Calculated properties

crystal  symmetry  method  vibrational contribution to the free energy at 50 K [meV atom⁻¹]  vibrational contribution to the free energy at 100 K [meV atom⁻¹]  vibrational contribution to the free energy at 200 K [meV atom⁻¹]  vibrational contribution to the free energy at 298 K [meV atom⁻¹]  vibrational contribution to the free energy at 600 K [meV atom⁻¹]  vibrational contribution to the free energy at 1000 K [meV atom⁻¹]
Rb₂PdI₂Br₄  No. 139  r2SCAN+rVV10  14  3  -33  -81  -272  -586
rhodium orthovanadate  No. 63  r²SCAN  79  78  71  58  -16  -168
cobalt fluoroborate  No. 15  r2SCAN+U+rVV10  84  81  71  53  -33  -199
E-type Ho₂Si₂O₇  No. 62  r²SCAN  83  82  73  59  -20  -176
Ta₅N₆  No. 193  r²SCAN  70  68  59  42  -43  -211
Sr₂MnN₃  No. 2  r²SCAN  60  58  46  26  -72  -258
LuV2O6  P-1  r2SCAN+U  72  71  63  47  -34  -197
AgAlGeSe₄  No. 82  r2SCAN+rVV10  30  25  2  -31  -176  -427
cadmium orthoborate  No. 58  r²SCAN  83  81  71  53  -33  -199
Sr₂ScAlS₅  No. 36  r²SCAN  39  36  21  -5  -124  -341
SrMg(SO4)2  R-3  r²SCAN  92  91  82  67  -11  -165
RbCd(CO₃)F  No. 188  r²SCAN  77  73  58  35  -71  -263